When a bilayer of PtSSe (Se-Pt-S from the bottom) on PtS2 in AbC CbA stacking (sites lettered from the bottom, anions in capitals, strained to a common lattice) is calculated with r2SCAN+rVV10 (remark: not checked against measurements), the energy relative to AbC AcB stacking is 99.52 meV per unit cell, the interlayer spacing between the facing atomic planes is 3.806 Å and the electrostatic potential step (vacuum above minus below) is -664.7 mV.

When the H-transfer step from adsorbed CHCHCHCHCCH to the Cu(111) surface, CHCHCHCHCCH* → CHCCHCHCHC* + H* is calculated with RPBE//rev-vdW-DF2 (remark: not checked against measurements), the reaction energy (each species adsorbed separately) is -0.30 eV.

When interstitial H in a stack of amorphous HfO2 between TiN(001) electrodes (6.5 Å from the electrode's outer plane at interface 1, in the amorphous HfO2, 8.6×10¹³ per cm²) is calculated with DFT-r2SCAN (remark: one site in one model), the charge state at the electrode's Fermi level is -1 e, the number of Bader electrons that the electrode gains from the defect is -0.42, the Bader charge of the H atom is -0.59 e and the length of the H atom's shortest bond, to Hf is 1.920 Å.

We ran PBEsol on r2SCAN+rVV10 geometries on an antipolar o-HfO2 (001) film (Pbca, freestanding, 4 cation layers thick) (indexing cell: 10.0 × 5.2 × 5.0 Å, adsorbates: none) (remark: not checked against measurements; it may have no barrier to the lower form; only metastable) and found that its surface energy (mean of both faces) is 1.8 J/m², its energy relative to the bulk monoclinic (P21/c) phase is 764.1 meV per cation and its magnitude of the difference between its faces' vacuum levels is 0.00 eV.

When K on Al's site in AuAl2 (Fm-3m) is calculated with PBEsol on r2SCAN geometries (remark: not checked against measurements; may not be converged with the cell's size), the solution energy (against bulk K and bulk Al) is 3.23 eV.

We ran r2SCAN on r2SCAN+rVV10 geometries on a surface Cl atom (with no bond; accepting an H bond from N; 1.0 Å below the adsorbate-free surface's top heavy atom) beside reacted tBuNH2 (bonded to the surface, from which Cl came loose) on Si(100)-(2×1) with the dangling bond of every dimer atom saturated by one Cl (0.85 nm⁻² coverage) (remark: other products may be lower) and found that its Bader charge of Cl (ground state) is -0.70 e and its Bader charge of Cl (with the core hole, counting its charge) is -0.04 e.

We ran HSE06 (partly with r2SCAN force constants) + T-matrix and Boltzmann transport on the Zn vacancy in ZnTe (F-43m, #216) (N_defect = 1e20 cm^-3, charge state -2, free-carrier scattering omitted) (remark: the same calculation in r2SCAN missed its lab check on dopants that give free carriers; the defect's scattering is probably a little low; a lower structure may have been missed; this charge state may not be the stable one) and found that its lattice thermal conductivity at 200 K is 11.8 W/(m K), its lattice thermal conductivity at 400 K is 7.19 W/(m K) and its lattice thermal conductivity at 600 K is 5.09 W/(m K).

We ran optB88-vdW//rev-vdW-DF2 on the reaction WCl6* → WCl5* + Cl* on Si-terminated tetragonal WSi2(112) precovered with 4.8 CH3 per nm² (1.24 nm² cell) (remark: the same calculation in rev-vdW-DF2 missed its lab check on clean surfaces' barriers; an adsorbed state may be short-lived; the barrier may be too high, as the path starts above the reactants' lowest state; the layer rearranges into a higher form than its reference, and a lower one may exist) and found that its reverse activation barrier from the separately adsorbed products is 0.38 eV.

When an O atom (bonded to 1 In and 2 Ga; 3.55 Å from the defect) at interstitial H (charge -1; as H on metal; nearest metals Ga at 1.7 Å, In at 2.2 Å, Ga at 2.8 Å, Zn at 2.9 Å and In at 3.0 Å) in In-Ga-Zn oxide (amorphous, 2:3:1 metal atomic ratio) is calculated with DFT-r2SCAN (remark: not checked against measurements; a learned potential made the glass; usually not the lowest form at this charge; includes a lasting rearrangement of the glass; without the cell's charged background, about 0.2 eV higher per unit of positive charge; with the core hole its sign may differ), the initial-state O 1s binding-energy shift (relative to its element's mean in the defect-free film) is -0.23 eV and the initial-state O 1s binding-energy shift (relative to the same atom without the defect) is -0.21 eV.

When polar orthorhombic (Pca21) HfO2 with La on 9.38% of the cation sites and V on 9.38% of the cation sites (stress-free, one quasi-random Hf26La3V3O64 cell, uniform polarization reversal with the polar and spacer layers swapping roles) is calculated with r2SCAN+rVV10 (remark: not checked against measurements; the polar phase is strongly distorted), the switching barrier is 42.5 meV per formula unit, the energy of the reversed state relative to the start, with the dopants left in place is 11.6 meV per formula unit and the spontaneous polarization (half the charge switched along c) is 40.5 μC/cm².

When the second reaction intermediate for cleaving the Ge–Si bond of GeH2(OH)–SiH3 (a cluster representing SiGe) with OH⁻ and N(CH3)4⁺ in water (3 further explicit waters, etchant at 1 mol/L, its parts already together, associative path; at this point: with the bond broken and a new group on the center) is calculated with B3LYP-D4/C-PCM, the Ge-Si distance (bond to the leaving group) is 4.185 Å.

We ran DFT-HSE06 on the Y–Y complex (Y_Zr–Y_Zr) in ordered Hf0.5Zr0.5O2 (Pc, #7) (polar orthorhombic phase, Hf and Zr in alternate (001) planes, charge -1, spin 1/2, about C1 symmetry, nucleus: Y with 7 O at 2.16 to 2.35 Å, part of the defect, 4.43 Å from the atom with the most spin) (remark: this charge is never the stable one) and found that its net spin on the atom (in its Voronoi cell) is 0.000 electrons.

We ran DFT-HSE06 on N on O's site next to a vacancy of Zn in InGaZnO4 (P2/m) (with its cations ordered, on the O site with 2 Ga + 2 Zn neighbours at a mean 2.03 Å, net spin 0 μB at charge -1 and 1 μB at charge -2, in a metastable form at charge -1) (remark: one charge is never the lowest (negative U); a lower electronic state was found) and found that its mass-weighted displacement ΔQ between the charge states (-1/-2) is 2.12 amu^½ Å and its largest displacement of an atom between the charge states (-1/-2) is 0.11 Å.

We ran RPBE//rev-vdW-DF2 on the reaction Rh(EtCp)(chd)* → Rh(cyclo[CH2CHCHCHCHCH])(EtCp)* + H* on Rh(111) precovered with 7.6 O per nm² (1.57 nm² cell, chd: 1,3-cyclohexadiene) (remark: the layer has a lower arrangement that the search missed; counts from the reactant's rearranged layer; the top may be too high, as its layer is in a higher form than the reactant's; the search may have missed a lower arrangement of the layer; it binds differently on the clean surface) and found that its energy of the transition state less that on the clean surface, both relative to the gas is -0.65 eV.

We ran DD-PBE0 on HSE06 geometries on Hf on Al's site next to Hf on Al's site in α-Al2O3 (R-3c) (charge 0, spin 1, about Ci symmetry, nucleus: O with 3 Al at 1.84 to 2.11 Å and 1 Hf at 2.11 Å, 2.11 Å from the atom with the most spin, mean of 2 alike) (remark: the ground state is unsure) and found that its isotropic ¹⁷O hyperfine coupling a is -1.80 MHz, its axial ¹⁷O hyperfine coupling b (A∥ = a + 2b) is -2.21 MHz, its quadrupole coupling eQVzz/h of ¹⁷O is 2.69 MHz and its net spin on the atom (in its Voronoi cell) is 0.053 electrons.

When an In vacancy close to the interface between Al2O3 and the In-terminated InP(001) surface (InP side of interface 1 (upper cation-terminated (001) face, against Al2O3), 1.2 Å deep, coordinated by 2 O + 2 P) is calculated with DFT-HSE06 (remark: one site in one model; the defect moves or rebonds away from this site; includes a wider rearrangement of the stack; not converged with the cell's size; a charge may be bound only by the small cell; this method missed its lab check), the effective correlation energy U (charge +2) is -0.50 eV and the effective correlation energy U (charge +1) is 1.03 eV.